Computed values

Pt3Al (I4/mcm) by r²SCAN => mean Bader atomic volume of platinum 18.1 Å^3, mean Bader atomic volume of aluminum 4.8 Å^3
C5H6O4S3 (C2/c) by r2SCAN+rVV10 => mean Bader atomic volume of carbon 7.5 Å^3, mean Bader atomic volume of hydrogen 4.2 Å^3, mean Bader atomic volume of oxygen 16.5 Å^3, mean Bader atomic volume of sulfur 24.4 Å^3
Cr6CN2 (P-31m) by r²SCAN => mean Bader atomic volume of chromium 10.7 Å^3, mean Bader atomic volume of carbon 10.6 Å^3, mean Bader atomic volume of nitrogen 9.3 Å^3
LaScCu2Ge2 (P-3m1) by r²SCAN => mean Bader atomic volume of lanthanum 23.1 Å^3, mean Bader atomic volume of scandium 10.9 Å^3, mean Bader atomic volume of copper 16.3 Å^3, mean Bader atomic volume of germanium 23.5 Å^3
SrLa2Co (R-3m) by r²SCAN => mean Bader atomic volume of strontium 48.3 Å^3, mean Bader atomic volume of lanthanum 37.2 Å^3, mean Bader atomic volume of cobalt 26.0 Å^3
Dy3Rh4Ge13 (Pm-3n) by r²SCAN => mean Bader atomic volume of dysprosium 15.9 Å^3, mean Bader atomic volume of rhodium 18.1 Å^3, mean Bader atomic volume of germanium 18.4 Å^3
Au2NiAl (P4/mmm) by r²SCAN => mean Bader atomic volume of gold 20.4 Å^3, mean Bader atomic volume of nickel 11.6 Å^3, mean Bader atomic volume of aluminum 6.6 Å^3
Hf2NbN3 (C2/m) by r²SCAN => mean Bader atomic volume of hafnium 10.6 Å^3, mean Bader atomic volume of niobium 12.3 Å^3, mean Bader atomic volume of nitrogen 11.5 Å^3
CoIr2Zn (R3m) by r²SCAN => mean Bader atomic volume of cobalt 10.2 Å^3, mean Bader atomic volume of iridium 16.2 Å^3, mean Bader atomic volume of zinc 10.8 Å^3
CmIrH6 (R-3m) by r²SCAN => Bader basin volume averaged over Cm sites 18.5 Å^3, mean Bader atomic volume of iridium 18.3 Å^3, mean Bader atomic volume of hydrogen 5.5 Å^3
Sr6CuBi2 (P-62m) by r2SCAN+rVV10 => mean Bader atomic volume of strontium 25.3 Å^3, mean Bader atomic volume of copper 61.2 Å^3, mean Bader atomic volume of bismuth 61.5 Å^3
Ta6FeGa2 (P-62m) by r²SCAN => mean Bader atomic volume of tantalum 16.4 Å^3, mean Bader atomic volume of iron 15.1 Å^3, mean Bader atomic volume of gallium 17.2 Å^3
Ca2RhCu2 (Immm) by r²SCAN => mean Bader atomic volume of calcium 14.4 Å^3, mean Bader atomic volume of rhodium 28.9 Å^3, mean Bader atomic volume of copper 19.9 Å^3
CrPd12Bi3 (P4/mmm) by r²SCAN => mean Bader atomic volume of chromium 11.3 Å^3, mean Bader atomic volume of palladium 16.6 Å^3, mean Bader atomic volume of bismuth 18.6 Å^3
KPtTeO6 (P312) by r²SCAN => mean Bader atomic volume of potassium 20.8 Å^3, mean Bader atomic volume of platinum 12.2 Å^3, mean Bader atomic volume of tellurium 9.0 Å^3, mean Bader atomic volume of oxygen 15.6 Å^3
Rb3SbCl6 (P21/c) by r2SCAN+rVV10 => mean Bader atomic volume of rubidium 28.6 Å^3, mean Bader atomic volume of antimony 18.4 Å^3, mean Bader atomic volume of chlorine 36.7 Å^3
C11H9CeN2O7 (P-1) by r2SCAN+rVV10 => mean Bader atomic volume of nitrogen 14.1 Å^3, mean Bader atomic volume of hydrogen 4.8 Å^3, mean Bader atomic volume of cerium 17.0 Å^3, mean Bader atomic volume of carbon 8.3 Å^3, mean Bader atomic volume of oxygen 15.7 Å^3
C28H20CoN8O12 (C2) by r2SCAN+rVV10 => mean Bader atomic volume of cobalt 9.8 Å^3, mean Bader atomic volume of carbon 9.9 Å^3, mean Bader atomic volume of oxygen 16.7 Å^3, mean Bader atomic volume of nitrogen 9.6 Å^3, mean Bader atomic volume of hydrogen 6.0 Å^3
RbCeCl4 (Pnma) by r2SCAN+U => mean Bader atomic volume of rubidium 27.3 Å^3, mean Bader atomic volume of cerium 19.4 Å^3, mean Bader atomic volume of chlorine 29.6 Å^3
SrAg2Zn2 (I4/mmm) by r²SCAN => mean Bader atomic volume of strontium 20.3 Å^3, mean Bader atomic volume of silver 25.9 Å^3, mean Bader atomic volume of zinc 18.9 Å^3
Cs5GaBr6 (C2/m) by r2SCAN+rVV10 => mean Bader atomic volume of cesium 40.5 Å^3, mean Bader atomic volume of gallium 28.0 Å^3, mean Bader atomic volume of bromine 46.5 Å^3
Na2U2ZrS6 (C2/m) by r²SCAN => mean Bader atomic volume of sodium 9.6 Å^3, mean Bader atomic volume of uranium 20.7 Å^3, mean Bader atomic volume of zirconium 13.3 Å^3, mean Bader atomic volume of sulfur 32.5 Å^3
KAs (P212121) by r2SCAN+rVV10 => mean Bader atomic volume of potassium 23.0 Å^3, mean Bader atomic volume of arsenic 37.9 Å^3
Rb2U2HfSe6 (C2/m) by r2SCAN+rVV10 => mean Bader atomic volume of rubidium 29.2 Å^3, mean Bader atomic volume of uranium 22.2 Å^3, mean Bader atomic volume of hafnium 13.8 Å^3, mean Bader atomic volume of selenium 37.3 Å^3